Calculated properties

rhombohedral Sc3InSe6 (R3, #146) | derived from AMSET without the carriers' screening of phonons (r2SCAN's bands fitted to HSE06's, with spin-orbit coupling), and from the phonons' Boltzmann equation (r2SCAN) | dimensionless figure of merit at 600 K, optimised over electron concentration, with the phonon thermal conductivity scaled from 300 K: 0.535
triclinic BiInTa2O8 (P-1, #2) | r2SCAN+rVV10 | G: 72 GPa | Young's modulus E: 186 GPa
orthorhombic Ag2SiO3 (Cmc21, #36), (110) surface plane | r2SCAN | surface formation energy: 0.45 J/m²
monoclinic Tm2CO (C2/c, #15) | HSE06 (remark: 4f levels left out) | calculated minimum direct band gap: 0.13 eV